## ZnMnF5 (C2/c)
r2SCAN+U shifted to the HSE06 gap results
photon energy hν at the 1 per micron onset of direct absorption: 4.02 eV
calculated E_onset − E_g: 0.16 eV
photon energy hν at the 10 per micron onset of direct absorption: 5.36 eV
direct absorption coefficient at 589 nm: 0.00 per μm
theoretical maximum power conversion efficiency of a 0.5 μm thick solar cell from direct absorption: 0.0 %

## stannous monofluorophosphate (P21/c)
r2SCAN+rVV10 shifted to the HSE06 gap results
photon energy hν at the 1 per micron onset of direct absorption: 5.43 eV
calculated E_onset − E_g: 0.97 eV
photon energy hν at the 10 per micron onset of direct absorption: 5.75 eV
direct absorption coefficient at 589 nm: 0.00 per μm
theoretical maximum power conversion efficiency of a 0.5 μm thick solar cell from direct absorption: 0.0 %

## C12H28N12O2 (P-1)
r2SCAN+rVV10 shifted to the HSE06 gap results
photon energy hν at the 1 per micron onset of direct absorption: 4.01 eV
calculated E_onset − E_g: 0.44 eV
photon energy hν at the 10 per micron onset of direct absorption: 4.06 eV
direct absorption coefficient at 589 nm: 0.00 per μm
theoretical maximum power conversion efficiency of a 0.5 μm thick solar cell from direct absorption: 0.0 %

## Mn(NH3)2F2 (C2/m)
r2SCAN+U+rVV10 shifted to the HSE06 gap results
photon energy hν at the 1 per micron onset of direct absorption: 5.49 eV
calculated E_onset − E_g: 1.11 eV
photon energy hν at the 10 per micron onset of direct absorption: 7.94 eV
direct absorption coefficient at 589 nm: 0.00 per μm
theoretical maximum power conversion efficiency of a 0.5 μm thick solar cell from direct absorption: 0.0 %

## Tl4As2O7 (P-3m1)
r2SCAN shifted to the HSE06 gap results
photon energy hν at the 1 per micron onset of direct absorption: 3.84 eV
calculated E_onset − E_g: 0.48 eV
photon energy hν at the 10 per micron onset of direct absorption: 4.26 eV
direct absorption coefficient at 589 nm: 0.00 per μm
theoretical maximum power conversion efficiency of a 0.5 μm thick solar cell from direct absorption: 0.3 %

## calcium selenite (P21/c)
r2SCAN shifted to the HSE06 gap results
photon energy hν at the 1 per micron onset of direct absorption: 6.08 eV
calculated E_onset − E_g: 0.26 eV
photon energy hν at the 10 per micron onset of direct absorption: 6.14 eV
direct absorption coefficient at 589 nm: 0.00 per μm
theoretical maximum power conversion efficiency of a 0.5 μm thick solar cell from direct absorption: 0.0 %

## Sr5ZnGa6S15 (Ama2)
r2SCAN shifted to the HSE06 gap results
photon energy hν at the 1 per micron onset of direct absorption: 3.68 eV
calculated E_onset − E_g: 0.07 eV
photon energy hν at the 10 per micron onset of direct absorption: 4.52 eV
direct absorption coefficient at 589 nm: 0.00 per μm
theoretical maximum power conversion efficiency of a 0.5 μm thick solar cell from direct absorption: 0.6 %

## CdCl2-type CoCl2 (R-3m)
r2SCAN+U+rVV10 shifted to the HSE06 gap results
photon energy hν at the 1 per micron onset of direct absorption: 4.54 eV
calculated E_onset − E_g: 0.31 eV
photon energy hν at the 10 per micron onset of direct absorption: 5.26 eV
direct absorption coefficient at 589 nm: 0.00 per μm
theoretical maximum power conversion efficiency of a 0.5 μm thick solar cell from direct absorption: 0.0 %

## Na2OsCdH6 (P-3m1)
r2SCAN shifted to the HSE06 gap results
photon energy hν at the 1 per micron onset of direct absorption: 3.82 eV
calculated E_onset − E_g: 0.65 eV
photon energy hν at the 10 per micron onset of direct absorption: 4.41 eV
direct absorption coefficient at 589 nm: 0.00 per μm
theoretical maximum power conversion efficiency of a 0.5 μm thick solar cell from direct absorption: 0.3 %

## lutetium oxide chloride (R-3m)
r2SCAN+rVV10 shifted to the HSE06 gap results
photon energy hν at the 1 per micron onset of direct absorption: 6.47 eV
calculated E_onset − E_g: 0.41 eV
photon energy hν at the 10 per micron onset of direct absorption: 6.89 eV
direct absorption coefficient at 589 nm: 0.00 per μm
theoretical maximum power conversion efficiency of a 0.5 μm thick solar cell from direct absorption: 0.0 %

## C14H11N3O2S (P-1)
r2SCAN+rVV10 shifted to the HSE06 gap results
photon energy hν at the 1 per micron onset of direct absorption: 2.79 eV
calculated E_onset − E_g: 0.03 eV
photon energy hν at the 10 per micron onset of direct absorption: 3.57 eV
direct absorption coefficient at 589 nm: 0.00 per μm
theoretical maximum power conversion efficiency of a 0.5 μm thick solar cell from direct absorption: 6.3 %

## Ra4PbF10 (R-3m)
r2SCAN shifted to the HSE06 gap results
photon energy hν at the 1 per micron onset of direct absorption: 6.40 eV
calculated E_onset − E_g: 0.24 eV
photon energy hν at the 10 per micron onset of direct absorption: 6.43 eV
direct absorption coefficient at 589 nm: 0.00 per μm
theoretical maximum power conversion efficiency of a 0.5 μm thick solar cell from direct absorption: 0.0 %

## vanadium(V) fluoride (P212121)
r2SCAN+rVV10 shifted to the HSE06 gap results
photon energy hν at the 1 per micron onset of direct absorption: 5.00 eV
calculated E_onset − E_g: 0.02 eV
photon energy hν at the 10 per micron onset of direct absorption: 5.34 eV
direct absorption coefficient at 589 nm: 0.00 per μm
theoretical maximum power conversion efficiency of a 0.5 μm thick solar cell from direct absorption: 0.0 %

## Ru(CO)3(BF4)2·3H2O (R-3)
r2SCAN+rVV10 shifted to the HSE06 gap results
photon energy hν at the 1 per micron onset of direct absorption: 6.22 eV
calculated E_onset − E_g: 0.03 eV
photon energy hν at the 10 per micron onset of direct absorption: 6.26 eV
direct absorption coefficient at 589 nm: 0.00 per μm
theoretical maximum power conversion efficiency of a 0.5 μm thick solar cell from direct absorption: 0.0 %

## C14H12N2O (P-1)
r2SCAN+rVV10 shifted to the HSE06 gap results
photon energy hν at the 1 per micron onset of direct absorption: 3.50 eV
calculated E_onset − E_g: 0.04 eV
photon energy hν at the 10 per micron onset of direct absorption: 3.54 eV
direct absorption coefficient at 589 nm: 0.00 per μm
theoretical maximum power conversion efficiency of a 0.5 μm thick solar cell from direct absorption: 1.2 %

## Ca2GaRhO5 (Cmc21)
r2SCAN shifted to the HSE06 gap results
photon energy hν at the 1 per micron onset of direct absorption: 3.46 eV
calculated E_onset − E_g: 0.14 eV
photon energy hν at the 10 per micron onset of direct absorption: 3.74 eV
direct absorption coefficient at 589 nm: 0.00 per μm
theoretical maximum power conversion efficiency of a 0.5 μm thick solar cell from direct absorption: 1.5 %

## BaGa2As2O7 (R32)
r2SCAN shifted to the HSE06 gap results
photon energy hν at the 1 per micron onset of direct absorption: 5.55 eV
calculated E_onset − E_g: 0.14 eV
photon energy hν at the 10 per micron onset of direct absorption: 5.56 eV
direct absorption coefficient at 589 nm: 0.00 per μm
theoretical maximum power conversion efficiency of a 0.5 μm thick solar cell from direct absorption: 0.0 %

## LiCaVF6 (P312)
r2SCAN+U shifted to the HSE06 gap results
photon energy hν at the 1 per micron onset of direct absorption: 7.26 eV
calculated E_onset − E_g: 3.55 eV
photon energy hν at the 10 per micron onset of direct absorption: 7.40 eV
direct absorption coefficient at 589 nm: 0.00 per μm
theoretical maximum power conversion efficiency of a 0.5 μm thick solar cell from direct absorption: 0.0 %

## MnFeF4 (P21/c)
r2SCAN+U shifted to the HSE06 gap results
photon energy hν at the 1 per micron onset of direct absorption: 5.21 eV
calculated E_onset − E_g: 1.64 eV
photon energy hν at the 10 per micron onset of direct absorption: 6.46 eV
direct absorption coefficient at 589 nm: 0.00 per μm
theoretical maximum power conversion efficiency of a 0.5 μm thick solar cell from direct absorption: 0.0 %

## CdHfCl6 (P-31c)
r2SCAN+rVV10 shifted to the HSE06 gap results
photon energy hν at the 1 per micron onset of direct absorption: 5.11 eV
calculated E_onset − E_g: 0.05 eV
photon energy hν at the 10 per micron onset of direct absorption: 5.26 eV
direct absorption coefficient at 589 nm: 0.00 per μm
theoretical maximum power conversion efficiency of a 0.5 μm thick solar cell from direct absorption: 0.0 %

## Yb3O4Br (Cmcm)
r2SCAN shifted to the HSE06 gap results
photon energy hν at the 1 per micron onset of direct absorption: 4.51 eV
calculated E_onset − E_g: 0.00 eV
photon energy hν at the 10 per micron onset of direct absorption: 4.55 eV
direct absorption coefficient at 589 nm: 0.00 per μm
theoretical maximum power conversion efficiency of a 0.5 μm thick solar cell from direct absorption: 0.0 %

## Na2LaAcS4 (P2/m)
r2SCAN+rVV10 shifted to the HSE06 gap results
photon energy hν at the 1 per micron onset of direct absorption: 3.79 eV
calculated E_onset − E_g: 0.37 eV
photon energy hν at the 10 per micron onset of direct absorption: 3.88 eV
direct absorption coefficient at 589 nm: 0.00 per μm
theoretical maximum power conversion efficiency of a 0.5 μm thick solar cell from direct absorption: 0.3 %

## C2H9B3Cl2N4 (P-1)
r2SCAN+rVV10 shifted to the HSE06 gap results
photon energy hν at the 1 per micron onset of direct absorption: 5.53 eV
calculated E_onset − E_g: 0.11 eV
photon energy hν at the 10 per micron onset of direct absorption: 6.29 eV
direct absorption coefficient at 589 nm: 0.00 per μm
theoretical maximum power conversion efficiency of a 0.5 μm thick solar cell from direct absorption: 0.0 %

## digallium tetrabromide (Pnna)
r2SCAN+rVV10 shifted to the HSE06 gap results
photon energy hν at the 1 per micron onset of direct absorption: 4.12 eV
calculated E_onset − E_g: 0.41 eV
photon energy hν at the 10 per micron onset of direct absorption: 4.33 eV
direct absorption coefficient at 589 nm: 0.00 per μm
theoretical maximum power conversion efficiency of a 0.5 μm thick solar cell from direct absorption: 0.1 %